According to G0W0@r2SCAN, heazlewoodite-type trinickel diselenide has a G0W0 electron inelastic mean free path at 5 eV of 1.5 nm, a quasihole lifetime at 2 eV from one-shot GW of 3.0 fs and a hole IMFP at 2 eV (G0W0) of 0.3 nm.